* Ag_Ti in a-TiSi, avg. over sites: DFT-r2SCAN (remark: not checked against measurements; a learned potential made the glass; some hops differ from the host atom's; sites were chosen for an easy hop of the host's atom) binding energy with an adjacent titanium vacancy, positive when binding is favorable 0.09 eV